Calculated properties

We ran DFT-HSE06 on MgZrZn (space group P4/nmm) (remark: without LO-TO splitting) and found that its highest Γ-point phonon frequency is 232 cm-1. When MnFe3Co3Pt (space group P4mm) (-3% biaxial strain in the (001) plane, other dimensions held) is calculated with DFT (LDA) (remark: not the ground state; doubtful), the strain energy is 38.96 meV atom⁻¹ and the average in-plane stress (tensile positive) is -21.23 GPa. When Au4 Hf1 (space group I4/mmm, #139) is calculated with DFT-PBEsol, the near-Fermi-level density of states (DOS, window half-width ≈ 0.2 eV) is 0.387 states/eV per atom. When Ba1 Bi1 Na1 O6 Ti1 (space group F-43m, #216) (under biaxial strain of -0.5% in the (001) plane) is calculated with DD-RSH-CAM, the calculated direct band gap is 3.275 eV. When ordered Cs0.5K0.5TlPb (space group P4mm, #99) is calculated with PET-MAD-S 1.6 (machine-learned potential), the frequency of the lowest Γ-point optical mode (negative values denote imaginary frequencies) is 35.16 cm-1. When Bi2 Ge1 S2 Te2 (space group Imm2, #44) (external pressure of 4 GPa) is calculated with PET-MAD-S 1.6 (machine-learned potential), the volume is 27.7 Å3/atom. When Co1 Rh5 (space group P-3m1, #164) ((0001) biaxial strain, ε_∥ = +1%, ε_⊥ = 0) is calculated with rVV10, the near-Fermi-level density of states (DOS, window half-width ≈ 0.2 eV) is 1.474 states/eV per atom, the spin polarization near E_F is -8.84 %, the maximum local spin moment is 1.833 Bohr magnetons, the local orbital moment on the most magnetic species is 0.117 Bohr magnetons, the strain energy is 4.974 meV atom⁻¹ and the average in-plane stress (tensile positive) is 5.430 GPa. When Cs2MoOCl5 (space group I4mm) is calculated with DFT-r2SCAN, the magnetic moment is 0.11 μB per atom. We ran WC on F3 H1 Li4 (space group Pm-3m, #221) (ε_[111] = -0.75%, uniaxial) and found that its calculated band gap is 6.81 eV. When S2 Se3 (space group Cc, #9) is calculated with HSE06+D3(BJ), the calculated direct band gap is 2.462 eV and the directional harmonic mean hole mass ⟨1/m_h*⟩⁻¹ is 1.416 m_e. When Co2 Mn3 Ni2 Pt1 (space group Fmmm, #69) is calculated with DFT-PBEsol (remark: doubtful), the E_f is -0.08 eV/atom. When palmierite-type Sr3V2O8 (under biaxial strain of +1% in the (10-10) plane) is calculated with DFT-r2SCAN (remark: doubtful), the directional harmonic mean hole mass ⟨1/m_h*⟩⁻¹ is 2.129 m_e.